AMSET (on r²SCAN's bands) predicts that tetragonal Ca$_2$PbTe$_3$ [P4/nmm, #129] has a mobility of electrons in the cell of 181.1 cm²/(V s) and a mobility of holes in the cell of 136.0 cm²/(V s). AMSET (on r²SCAN's bands) gives orthorhombic ordered ZnSe$_{0.5}$S$_{0.5}$ [Pca2$_1$, #29] (light: 405, lifetime: 1, gap: HSE06, bands: semilocal, shift: -0.2) (remark: with an input set by hand) a mobility of electrons in the cell of 343.5 cm²/(V s) and a mobility of holes in the cell of 27.0 cm²/(V s). AMSET (on r²SCAN's bands) predicts that rhombohedral zinc telluride [R3m, #160] (light: 520, lifetime: 1, gap: HSE06, bands: semilocal) has a mobility of electrons in the cell of 841.5 cm²/(V s) and a mobility of holes in the cell of 80.4 cm²/(V s). AMSET (on r²SCAN's bands) gives ZnGa2SiAs4 [I-42m] (light: sun, lifetime: 1, gap: HSE06, bands: semilocal) a mobility of electrons in the cell of 1566.4 cm²/(V s) and a mobility of holes in the cell of 313.0 cm²/(V s). AMSET (on r²SCAN's bands) predicts that Zn3TeSe2 [I-4m2] (light: lamp, lifetime: 1, gap: HSE06, bands: semilocal) has a mobility of electrons in the cell of 531.3 cm²/(V s) and a mobility of holes in the cell of 85.2 cm²/(V s). AMSET (on r²SCAN's bands) predicts that tetragonal Ba$_4$As$_2$Te [I-42d, #122] (light: 638, lifetime: 1, gap: G0W0, bands: semilocal) has a mobility of electrons in the cell of 21.7 cm²/(V s) and a mobility of holes in the cell of 22.8 cm²/(V s). AMSET (on r²SCAN's bands) gives orthorhombic Cd$_2$BeO$_3$ [Cmc2$_1$, #36] a mobility of electrons in the cell of 148.6 cm²/(V s) and a mobility of holes in the cell of 8.0 cm²/(V s). AMSET (on r²SCAN's bands) predicts that monoclinic TeS$_7$ [P2$_1$, #4] (light: 450, lifetime: 1, gap: HSE06, bands: semilocal) has a mobility of electrons in the cell of 22.3 cm²/(V s) and a mobility of holes in the cell of 12.7 cm²/(V s). AMSET (on r²SCAN's bands) gives Ga5As3P2 [C2] a mobility of electrons in the cell of 4159.2 cm²/(V s) and a mobility of holes in the cell of 341.9 cm²/(V s). AMSET (on r²SCAN's bands) gives Bi2Mg9Te6 [I213] (light: 520, lifetime: 1, gap: HSE06, bands: semilocal) a mobility of electrons in the cell of 157.6 cm²/(V s) and a mobility of holes in the cell of 5.1 cm²/(V s). AMSET (on r²SCAN's bands) predicts that trigonal In$_{13}$P$_{11}$S$_3$ [P3, #143] has a mobility of electrons in the cell of 502.5 cm²/(V s) and a mobility of holes in the cell of 32.1 cm²/(V s). AMSET (on r²SCAN's bands) predicts that AgZn2InSe4 [Pc] has a mobility of electrons in the cell of 607.7 cm²/(V s) and a mobility of holes in the cell of 30.8 cm²/(V s). AMSET (on r²SCAN's bands) gives tetragonal Cu$_3$In$_3$Ga$_2$P$_2$S$_6$ [I-42m, #121] (light: 638, lifetime: 1, gap: HSE06, bands: semilocal) a mobility of electrons in the cell of 869.1 cm²/(V s) and a mobility of holes in the cell of 42.3 cm²/(V s). AMSET (on r²SCAN's bands) predicts that kesterite copper magnesium tin sulfide (light: sun, lifetime: 1, gap: HSE06, bands: semilocal) has a mobility of electrons in the cell of 661.5 cm²/(V s) and a mobility of holes in the cell of 35.3 cm²/(V s). AMSET (on r²SCAN's bands) predicts that tetragonal Zn$_4$SbAsI$_2$ [I-4, #82] (light: lamp, lifetime: 1, gap: HSE06, bands: semilocal) has a mobility of electrons in the cell of 187.7 cm²/(V s) and a mobility of holes in the cell of 18.7 cm²/(V s). AMSET (on r²SCAN's bands) predicts that orthorhombic Sb$_2$SeS$_2$ [Pnma, #62] (light: 638, lifetime: 1, gap: HSE06, bands: semilocal, shift: 0.35) (remark: with an input set by hand) has a mobility of electrons in the cell of 31.6 cm²/(V s) and a mobility of holes in the cell of 27.1 cm²/(V s). AMSET (on r²SCAN's bands) gives tetragonal CuMg$_2$AlTe$_4$ [I-4, #82] (light: 450, lifetime: 1, gap: HSE06, bands: semilocal) a mobility of electrons in the cell of 462.1 cm²/(V s) and a mobility of holes in the cell of 49.8 cm²/(V s). AMSET (on r²SCAN's bands) predicts that tetragonal CaCu$_2$O$_2$ [I4$_1$/amd, #141] (light: 405, lifetime: 1, gap: HSE06, bands: semilocal) has a mobility of electrons in the cell of 81.2 cm²/(V s) and a mobility of holes in the cell of 5.4 cm²/(V s). AMSET (on r²SCAN's bands) gives orthorhombic ZnInPTe [Pmn2$_1$, #31] (light: sun, lifetime: 1, gap: HSE06, bands: semilocal) a mobility of electrons in the cell of 1134.8 cm²/(V s) and a mobility of holes in the cell of 129.3 cm²/(V s). AMSET (on r²SCAN's bands) predicts that tetragonal ordered LiIn$_{0.5}$Al$_{0.5}$Te$_2$ [I-4, #82] (light: 450, lifetime: 1, gap: HSE06, bands: semilocal) has a mobility of electrons in the cell of 46.3 cm²/(V s) and a mobility of holes in the cell of 32.0 cm²/(V s). AMSET (on r²SCAN's bands) gives tetragonal LiGaAl$_2$As$_2$Se$_2$ [P-4m2, #115] (light: 520, lifetime: 1, gap: G0W0, bands: semilocal) a mobility of electrons in the cell of 435.6 cm²/(V s) and a mobility of holes in the cell of 58.7 cm²/(V s). AMSET (on r²SCAN's bands) gives tetragonal ordered Cd$_{0.25}$Zn$_{0.75}$SiAs$_2$ [P-4, #81] (light: 638, lifetime: 1, gap: HSE06, bands: semilocal) a mobility of electrons in the cell of 829.2 cm²/(V s) and a mobility of holes in the cell of 411.5 cm²/(V s). AMSET (on r²SCAN's bands) predicts that CdZnTe2 [I-42d] (light: sun, lifetime: 1, gap: HSE06, bands: semilocal) has a mobility of electrons in the cell of 686.3 cm²/(V s) and a mobility of holes in the cell of 58.7 cm²/(V s). AMSET (on r²SCAN's bands) gives monoclinic SbI$_2$Cl [P2$_1$, #4] a mobility of electrons in the cell of 12.4 cm²/(V s) and a mobility of holes in the cell of 2.0 cm²/(V s). AMSET (on r²SCAN's bands) gives tetragonal LiZn$_2$AlTe$_4$ [I-42m, #121] (light: 450, lifetime: 1, gap: HSE06, bands: semilocal) a mobility of electrons in the cell of 280.8 cm²/(V s) and a mobility of holes in the cell of 57.4 cm²/(V s). AMSET (on r²SCAN's bands) gives orthorhombic palladium phosphide sulfide [Pbcn, #60] a mobility of electrons in the cell of 122.8 cm²/(V s) and a mobility of holes in the cell of 11.0 cm²/(V s). AMSET (on r²SCAN's bands) predicts that rhombohedral ordered Cd$_{0.2}$Zn$_{0.8}$Te [R3m, #160] (light: 520, lifetime: 1, gap: HSE06, bands: semilocal) has a mobility of electrons in the cell of 695.8 cm²/(V s) and a mobility of holes in the cell of 96.6 cm²/(V s). AMSET (on r²SCAN's bands) gives tetragonal AgZn$_2$InTe$_4$ [I-4, #82] (light: sun, lifetime: 1, gap: HSE06, bands: semilocal) a mobility of electrons in the cell of 1022.5 cm²/(V s) and a mobility of holes in the cell of 91.6 cm²/(V s). AMSET (on r²SCAN's bands) gives orthorhombic Cu$_2$MgGeSe$_4$ [Pmn2$_1$, #31] (light: sun, lifetime: 1, gap: HSE06, bands: semilocal) a mobility of electrons in the cell of 1118.1 cm²/(V s) and a mobility of holes in the cell of 92.7 cm²/(V s). AMSET (on r²SCAN's bands) gives orthorhombic LiBaSr$_2$Sc$_2$GaAs$_2$O$_5$ [Imma, #74] a mobility of electrons in the cell of 10.5 cm²/(V s) and a mobility of holes in the cell of 13.4 cm²/(V s). AMSET (on r²SCAN's bands) predicts that monoclinic Te$_2$S$_4$ [C2/m, #12] (light: 520, lifetime: 1, gap: HSE06, bands: semilocal, shift: -0.15) (remark: with an input set by hand) has a mobility of electrons in the cell of 32.9 cm²/(V s) and a mobility of holes in the cell of 28.6 cm²/(V s). AMSET (on r²SCAN's bands) predicts that monoclinic ordered Hg$_{0.25}$Zn$_{0.75}$Se$_{0.75}$S$_{0.25}$ [Cm, #8] (light: lamp, lifetime: 1, gap: HSE06, bands: semilocal) has a mobility of electrons in the cell of 362.5 cm²/(V s) and a mobility of holes in the cell of 33.2 cm²/(V s).